Calculated properties

r²SCAN+rVV10 predicts that the band of the bend of NH bonded to two Si (the 3rd highest in wavenumber of 3 such; one mode per cell) at the reacting site after the step N-HfCl3* + NH3 → N-HfCl2(NH2)* + HCl (earlier: HfCl4 binds at N-H and loses Cl as HCl) on β-Si3N4(0001) with 6.0 NH2 and 6.0 NH per nm² (1.5 nm² cell) (remark: not checked against measurements; the product may have lower forms; less sure, as it couples to atoms that were held) has an I_IR per cell (E ⊥ surface) of 5.1 km/mol. HSE06 hybrid DFT gives the niobium-silicon pair (NbHf–SiHf) in monoclinic HfO2 (charge -1, spin 1, about C1 symmetry, nucleus: Nb with 7 O at 2.10 to 2.31 Å, part of the defect and with the most spin) (remark: transition-metal guests' couplings missed their lab check; much of the isotropic part may be the PAW potential's error; the PAW potential put a test molecule's isotropic part far off; the orbital term is left out, and may be large) an isotropic part of the ⁹³Nb hyperfine tensor of -238 MHz.